crystal	symmetry	functional	result
ZnUO4	Cmmm	r2SCAN shifted to the HSE06 gap	long-wavelength index of refraction 2.17; optical dielectric constant 4.73; refractive index at a wavelength of 589 nm 2.24; long-wavelength Δn 0.234; Δn at 589 nm 0.264; Vd 22
orthorhombic CsNa2CuO2	#58	r2SCAN shifted to the HSE06 gap	long-wavelength index of refraction 1.82; optical dielectric constant 3.31; refractive index at a wavelength of 589 nm 1.88; long-wavelength Δn 0.028; Δn at 589 nm 0.029; Vd 18
rhombohedral AuSiP	#160	r2SCAN shifted to the HSE06 gap	long-wavelength index of refraction 3.40; optical dielectric constant 11.5; refractive index at a wavelength of 589 nm 3.93; long-wavelength Δn 0.120; Δn at 589 nm 0.038; E_onset (direct absorption, α = 1/μm) 1.64 eV
orthorhombic Rb2LiAlAs2	#72	r2SCAN+rVV10 shifted to the HSE06 gap	long-wavelength index of refraction 2.53; optical dielectric constant 6.38; refractive index at a wavelength of 589 nm 2.83; long-wavelength Δn 0.111; Δn at 589 nm 0.166; E_onset (direct absorption, α = 1/μm) 2.36 eV
tetragonal CsPb2F5	#139	r2SCAN+rVV10 shifted to the HSE06 gap	long-wavelength index of refraction 1.80; optical dielectric constant 3.25; refractive index at a wavelength of 589 nm 1.84; long-wavelength Δn 0.053; Δn at 589 nm 0.061; Vd 30
cubic Cd3BeTe4	#215	r2SCAN+rVV10 shifted to the HSE06 gap	long-wavelength index of refraction 2.68; optical dielectric constant 7.19; refractive index at a wavelength of 589 nm 3.07; E_onset (direct absorption, α = 1/μm) 2.13 eV; calculated absorption onset energy minus bandgap 0.03 eV; E_onset (direct absorption, α = 10/μm) 3.11 eV
TlBa2AcF8	I-4m2	r2SCAN shifted to the HSE06 gap	long-wavelength index of refraction 1.59; optical dielectric constant 2.54; refractive index at a wavelength of 589 nm 1.61; long-wavelength Δn 0.000; Δn at 589 nm 0.001; Vd 55
monoclinic Rb4MnBr7	#12	r2SCAN+U+rVV10 shifted to the HSE06 gap	long-wavelength index of refraction 1.93; optical dielectric constant 3.71; refractive index at a wavelength of 589 nm 1.55; long-wavelength Δn 0.319; Δn at 589 nm 1.038; E_onset (direct absorption, α = 1/μm) 1.35 eV